Computed values

NbSi in P213 by r2SCAN → density of states at the Fermi level 0.41 per eV per atom
PrMgPt in P6̄2m by r2SCAN → density of states at the Fermi level 0.79 per eV per atom
Sc₅AuGa₂ in I4/mcm by r2SCAN → density of states at the Fermi level 0.82 per eV per atom
NiRhGa2 in P4/mmm by r2SCAN → density of states at the Fermi level 0.35 per eV per atom
La₃Ir₂O in C2/c by r2SCAN → density of states at the Fermi level 0.43 per eV per atom
Sr₂Ir₃AuSn₄ in P4̄m2 by r2SCAN → density of states at the Fermi level 0.61 per eV per atom
ScHf₃Pt₂ in Pmc2₁ by r2SCAN → density of states at the Fermi level 0.48 per eV per atom
Ti₄Ni₄Ge₇ in I4/mmm by r2SCAN → density of states at the Fermi level 0.54 per eV per atom